Simulation summary

HSE06 predicts that MgInF3 [No. 221] (remark: or more) has a minimum vertical separation between the two highest valence bands near the VBM (HSE06) of 3.00 eV.